Within r2SCAN+rVV10, an isolated W atom adsorbed on the clean α-Al2O3(0001) surface is found to have a distance to the nearest O atom (at its lowest site) of 2.04 Å, a height above the clean surface's outermost atom (at its lowest site) of 1.35 Å, a Bader charge (at its lowest site) of 0.42 e and a magnitude of its Hirshfeld spin moment (at its lowest site) of 2.29 μB.
a lone Mo adatom on TiN(111) with O filling all the sites that the next N layer would occupy was studied in r2SCAN+rVV10 (remark: an idealized termination), where its distance to the nearest O atom (at its lowest site) equals 1.98 Å, its height above the clean surface's outermost atom (at its lowest site) equals 0.93 Å, its Bader charge (at its lowest site) equals 1.15 e and its magnitude of its Hirshfeld spin moment (at its lowest site) equals 0.00 μB.
Within r2SCAN+rVV10, isolated Cu_ad on Ru(0001) with a 1/4 ML O adlayer (remark: the slab's magnetism may be an artefact; the added element's arrangement is assumed) is found to have a distance to the nearest O atom (at the easiest hop's saddle) of 2.25 Å, a height above the clean surface's outermost atom (at the easiest hop's saddle) of 0.83 Å, a Bader charge (at the easiest hop's saddle) of 0.27 e and a magnitude of its Hirshfeld spin moment (at the easiest hop's saddle) of 0.00 μB.
a single Mg adatom on bare MgO(100) was studied in r2SCAN+rVV10, where its distance to the nearest O atom (at the easiest hop's saddle) equals 3.36 Å, its height above the clean surface's outermost atom (at the easiest hop's saddle) equals 3.03 Å, its Bader charge (at the easiest hop's saddle) equals 0.06 e and its magnitude of its Hirshfeld spin moment (at the easiest hop's saddle) equals 0.00 μB.
Within PBEsol, isolated Mo_ad on Rh(111) with a 1/4 ML O adlayer (remark: the adatom is metastable, as it's lower once it enters or rearranges the surface; the added element's arrangement is assumed) is found to have a distance to the nearest O atom (at its lowest site) of 1.76 Å, a height above the clean surface's outermost atom (at its lowest site) of 0.51 Å, a Bader charge (at its lowest site) of 1.24 e and a magnitude of its Hirshfeld spin moment (at its lowest site) of 0.00 μB.